LAK on r2SCAN geometries predicts that an In atom (neighbours O at 2.08, 2.10 and 2.24 Å; H at 1.68 Å; nearest metal In at 3.37 Å; 1.68 Å from the defect) at an O vacancy holding one H (charge 0; as H on metal; the missing O was bonded to 2 In and 1 Zn; nearest metals In at 1.9 Å, In at 2.3 Å, Zn at 2.4 Å, In at 3.2 Å and Zn at 3.3 Å) in amorphous InGaZnO$_{4}$ with a low mass density of 5.53 g cm⁻³ (remark: a learned potential made the glass; this form is never the stable one in HSE06) has a local s spin magnetization inside the PAW sphere of -0.008 electrons, a n$_{p}$↑ − n$_{p}$↓ within the atomic PAW sphere of -0.001 electrons and a n$_{d}$↑ − n$_{d}$↓ in the atom's PAW sphere of 0.007 electrons.
HSE06 on r2SCAN geometries gives an O atom (neighbours Ga at 1.82 Å (which has 4 O), Ga at 1.88 Å (4 O), Ga at 1.98 Å (5 O); 2.35 Å from the defect) at interstitial H (charge 0; as unbonded H; nearest metals Ga at 2.4 Å, Ga at 2.7 Å, Ga at 2.8 Å, Ga at 2.9 Å and Ga at 3.0 Å) in amorphous Ga2O3 (remark: a learned potential made the glass; this form is never the stable one in HSE06) a local s spin magnetization inside the PAW sphere of 0.005 electrons and a n$_{p}$↑ − n$_{p}$↓ within the atomic PAW sphere of 0.041 electrons.
HSE06 on r2SCAN geometries gives a Ga atom (neighbours O at 1.81, 1.85, 1.88 and 1.88 Å; nearest metal Ga at 3.01 Å; 4.17 Å from the defect) at an O vacancy (charge +1; the missing O was bonded to 2 Ga and 1 Zn; nearest metals Ga at 1.5 Å, Zn at 2.3 Å, Ga at 2.4 Å, Ga at 3.0 Å and Ga at 3.1 Å) in amorphous gallium zinc oxide with an atomic Ga:Zn ratio of 2:1 (remark: a learned potential made the glass; this form is never the stable one in HSE06) a local s spin magnetization inside the PAW sphere of 0.002 electrons, a n$_{p}$↑ − n$_{p}$↓ within the atomic PAW sphere of 0.003 electrons and a n$_{d}$↑ − n$_{d}$↓ in the atom's PAW sphere of 0.001 electrons.
HSE06 on r2SCAN geometries predicts that an O atom (neighbours Ga at 1.79 Å (which has 3 O), Ga at 1.92 Å (5 O), Ga at 2.02 Å (5 O); 3.16 Å from the defect) at an O vacancy holding one H (charge 0; as H on metal; the missing O was bonded to 2 Ga and 1 Zn; nearest metals Ga at 1.8 Å, Ga at 2.0 Å, Zn at 2.4 Å, Ga at 3.1 Å and Ga at 3.1 Å) in amorphous Ga-Zn oxide (Ga:Zn = 5:1) (remark: a learned potential made the glass; this form is never the stable one in HSE06) has a local s spin magnetization inside the PAW sphere of 0.004 electrons and a n$_{p}$↑ − n$_{p}$↓ within the atomic PAW sphere of 0.080 electrons.
HSE06 on r2SCAN geometries gives an O atom (neighbours Ga at 1.81 Å (which has 4 O), Ga at 1.82 Å (3 O), Zn at 2.00 Å (5 O); 3.13 Å from the defect) at an O vacancy (charge +1; the missing O was bonded to 2 Ga and 1 Zn; nearest metals Ga at 1.9 Å, Zn at 2.2 Å, Ga at 2.9 Å, Ga at 3.0 Å and Ga at 3.6 Å) in amorphous Ga-Zn oxide (Ga:Zn = 1:1) (remark: a learned potential made the glass; this form is never the stable one in HSE06) a local s spin magnetization inside the PAW sphere of 0.005 electrons and a n$_{p}$↑ − n$_{p}$↓ within the atomic PAW sphere of 0.085 electrons.
r2SCAN meta-GGA gives an O atom (neighbours Ga at 1.88 Å (which has 4 O), Ga at 2.00 Å (5 O), Ga at 2.14 Å (6 O); 2.95 Å from the defect) at an O vacancy (charge +1; the missing O was bonded to 1 In and 1 Ga; nearest metals Ga at 1.9 Å, In at 1.9 Å, Ga at 2.7 Å, Zn at 3.0 Å and Ga at 3.6 Å) in amorphous In-Ga-Zn oxide (In:Ga:Zn = 1:4:1) (remark: a learned potential made the glass; this form is never the stable one in HSE06) a local s spin magnetization inside the PAW sphere of 0.003 electrons and a n$_{p}$↑ − n$_{p}$↓ within the atomic PAW sphere of 0.044 electrons.
r2SCAN meta-GGA gives an In atom (neighbours O at 2.05, 2.11, 2.15, 2.23, 2.30 and 2.62 Å; nearest metal Ga at 3.18 Å; 4.9 Å from the defect) at an O vacancy (charge +1; the missing O was bonded to 3 In and 1 Zn; nearest metals In at 2.2 Å, In at 2.3 Å, Zn at 2.6 Å, In at 2.6 Å and Ga at 3.3 Å) in amorphous In-Ga-Zn oxide (In:Ga:Zn = 4:1:1) (remark: a learned potential made the glass; it may ionize in a larger cell; this form is never the stable one in HSE06) a local s spin magnetization inside the PAW sphere of 0.004 electrons, a n$_{p}$↑ − n$_{p}$↓ within the atomic PAW sphere of 0.001 electrons and a n$_{d}$↑ − n$_{d}$↓ in the atom's PAW sphere of 0.000 electrons.